Simulation summary

Compound	Case	Method	Remark	Result
the gas-phase oxidative addition RhCp + HF → RhHCpF	-	ωB97X-D3(BJ)	-	transition-state entropy relative to the separated reactants at 298 K and 1 bar for the triplet pathway -107.0 J/(mol K); ΔZPE‡ relative to separated reactants (triplet path) -5.3 kJ mol⁻¹
In2O3 in the amorphous phase	In atom (neighbours O at 2.11, 2.13, 2.15, 2.19, 2.20 and 2.20 Å; nearest metal In at 3.18 Å; 2.55 Å from the defect) at interstitial H (charge +1; as a hydroxyl; nearest metals In at 2.5 Å, In at 2.6 Å, In at 2.6 Å, In at 3.0 Å and In at 3.4 Å)	LAK ΔSCF on r2SCAN geometries	not checked against measurements; a learned potential made the glass; without the cell's charged background, about 0.2 eV higher per unit of positive charge	In 3d binding energy relative to the average for indium in the defect-free film 0.24 eV